First-principles data

Crystal; System; Functional; Remark; Result
amorphous gallium-zinc oxide (1:2 Ga:Zn); "Zn atom (neighbours O at 1.94, 1.95 and 2.01 Å; nearest metal Zn at 2.90 Å; 3.78 Å from the defect) at an O vacancy holding one H (charge 0; as H on metal; the missing O was bonded to 1 Ga and 3 Zn; nearest metals Zn at 1.7 Å, Zn at 1.9 Å, Zn at 2.3 Å, Ga at 2.7 Å and Zn at 3.3 Å)"; HSE06 on r²SCAN geometries; "not checked against measurements; a learned potential made the glass; the isotropic part lacks core polarization; this form is never the stable one in HSE06"; "isotropic ⁶⁷Zn hyperfine coupling 120 MHz; principal ⁶⁷Zn hyperfine value (smallest in size) 114 MHz; principal ⁶⁷Zn hyperfine value (middle in size) 116 MHz; principal ⁶⁷Zn hyperfine value (largest in size) 131 MHz"
gaseous MoO2FCl⁺; doublet, cation of: chlorofluorodioxomolybdenum; ωB97X-D3(BJ); -; "Hirshfeld charge on the Mo atom 1.17 e; least positive Hirshfeld charge on one O atom -0.11 e; most positive Hirshfeld charge on one O atom -0.03 e; Hirshfeld charge on the F atom -0.12 e; Hirshfeld charge on the Cl atom 0.08 e; Hirshfeld spin population on the Mo atom -0.13"
gas-phase dissociative electron attachment e⁻ + ZnEt(NMe2) → Zn(NMe2)⁻ + C2H5; -; r²SCAN-D4//ωB97X-D3(BJ); not checked against measurements; thermochemical threshold energy at 0 K 1.37 eV
hcp Ru(0001) – CsCl-type RuAl(110) heterointerface; bottom-to-top order, commensurate at 15:8 surface unit cells, ≤2% strain, close-packed directions aligned; DFT (r2SCAN); an idealized interface; "interlayer spacing (between the lower Ru and the upper RuAl) 2.23 Å; shortest Ru-Al distance (between the lower Ru and the upper RuAl) 2.62 Å; shortest Ru-Ru distance (between the lower Ru and the upper RuAl) 2.55 Å"